When the TaCo3 (0001) surface (P6_3/mmc, no. 194) (4.1 Å thick film) is calculated with r2SCAN, the net magnetic moment μ is 0.72 μB per atom.
When the wolframite-type FeWO4 (001) surface (4.9 Å thick film) is calculated with PBEsol, the net magnetic moment μ is 0.67 μB per atom.
We ran r2SCAN on the B27 FeB (001) surface (7.9 Å thick film) and found that its net magnetic moment μ is 1.04 μB per atom.
We ran LDA on the Co3AuSn2 (10-10) surface (P-3m1, no. 164) (14.9 Å thick film) and found that its net magnetic moment μ is 0.35 μB per atom.
When the (101) surface of CoPt (P4/nmm) (10.0 Å film) is calculated with r2SCAN, the net magnetic moment μ is 1.16 μB per atom.
We ran HSE06 on Sm2BiO2 (I4/mmm) and found that its net magnetic moment μ is 2.01 μB per atom.
We ran PBEsol on the thortveitite-type Co2P2O7 (110) surface (5.0 Å thick film) and found that its net magnetic moment μ is 0.55 μB per atom.
We ran r2SCAN on the KMnCl3 (010) surface (P2_1/m, no. 11) (7.8 Å thick film) (remark: not the ground state) and found that its net magnetic moment μ is 1.00 μB per atom.
When BaSr2Mn2Si4O14 (C2, no. 5) is calculated with r2SCAN, the net magnetic moment μ is 0.35 μB per atom.
We ran HSE06 on Co2NiB (I-4, no. 82) and found that its net magnetic moment μ is 1.00 μB per atom.
When the Co3PdNi2 (11-20) surface (P-6m2, no. 187) (3.8 Å thick film) is calculated with r2SCAN, the net magnetic moment μ is 1.36 μB per atom.
When the Mn2Pt6Ni (010) surface (Fmmm, no. 69) (11.3 Å thick film) is calculated with PBEsol (remark: not the ground state), the net magnetic moment μ is 0.93 μB per atom.
We ran LDA on a (100)-oriented film of FeSb2O6 (slab thickness of about 9 Å) and found that its net magnetic moment μ is 0.47 μB per atom.
We ran HSE06 on Ti5Ga3 (I4/mcm, no. 140) and found that its net magnetic moment μ is 0.44 μB per atom.
When RhNi3 (I4/mmm) is calculated with r2SCAN, the net magnetic moment μ is 0.81 μB per atom.
We ran PBEsol on InMnF3 (C2/m) (remark: not the ground state; doubtful: it relaxed to a cell whose proportions differ from the given one's by over 8%) and found that its net magnetic moment μ is 1.00 μB per atom.
We ran PBEsol+U+SOC on the brannerite UTi2O6 (010) surface (5.6 Å thick film) and found that its net magnetic moment μ is 0.17 μB per atom.
When a (001) film of YMnGe (about 14 Å thick (on the ordered crystal's own axes)) is calculated with LDA (VWN), the net magnetic moment μ is 0.66 μB per atom.
We ran r2SCAN on the RhAg2F8 (100) surface (C2/m, no. 12) (14.5 Å thick film) (remark: doubtful: the cells may be in different spin or electronic states, so their differences needn't come from the stated change) and found that its net magnetic moment μ is 0.19 μB per atom.
We ran HSE03 on Co2Fe3Ni3 (P4mm, no. 99) and found that its net magnetic moment μ is 1.89 μB per atom.
When the MnIr4 (001) surface (I4/m, no. 87) (5.7 Å thick film) is calculated with HSEsol (remark: not the ground state), the net magnetic moment μ is 0.52 μB per atom.
When MnFeCo6Ga4 (I4/mmm) is calculated with TM, the net magnetic moment μ is 0.81 μB per atom.
We ran r2SCAN on a (100)-oriented film of MgCdZn4O6 (approximately 13 Å in thickness, {001}-oriented in the parent tetragonal frame, nickel in place of the outermost zinc) and found that its net magnetic moment μ is 0.33 μB per atom.
When the Ca2VO4 (010) surface (Pbam, no. 55) (9.2 Å thick film) is calculated with r2SCAN+D3(BJ)-ATM, the net magnetic moment μ is 0.14 μB per atom.
When the TiMnIrGe (110) surface (F-43m, no. 216) (10.5 Å thick film) is calculated with PBEsol, the net magnetic moment μ is 0.25 μB per atom.
When the Ni7Zn3 (110) surface (C2/m, no. 12) (10.3 Å thick film) is calculated with PBEsol, the net magnetic moment μ is 0.20 μB per atom.
When the K2VBr6 (001) surface (C2/m, no. 12) (5.9 Å thick film) is calculated with HSE06, the net magnetic moment μ is 0.11 μB per atom.
We ran HISS on the (001) surface of MnGeO3 (C2/c) (7.7 Å film) (remark: not the ground state) and found that its net magnetic moment μ is 1.00 μB per atom.
We ran HSE06 on the Rb2NaRuF6 (110) surface (Fm-3m, no. 225) (6.0 Å thick film) and found that its net magnetic moment μ is 0.10 μB per atom.
When TiMnSb (Pnma, no. 62) is calculated with PBEsol, the net magnetic moment μ is 0.67 μB per atom.
We ran PBEsol+SOC on the CaMnNiP2 (100) surface (I-4m2, no. 119) (3.8 Å thick film) and found that its net magnetic moment μ is 0.60 μB per atom.
We ran r2SCAN+D3(BJ) on a sheet of V2Pt3Se5Te5 (Cm) (2 layers) and found that its net magnetic moment μ is 0.14 μB per atom.